Calculated properties

Task: estimate the LAK on r2SCAN geometries result for an O atom (bonded to 1 In, 1 Ga and 1 Zn at 1.84 to 2.01 Å) in a-InGaZnO4 (defect-free, quenched sample 4) (remark: such values missed their lab check; a learned potential made the glass).
Answer: ¹⁷O quadrupole coupling C_Q (eQV_zz/h) 4.59 MHz